Calculated properties

Formula  Symmetry  Functional  Formation energy per atom [eV per atom]
Cs2KVOF5  I4mm  r2SCAN+U  -3.1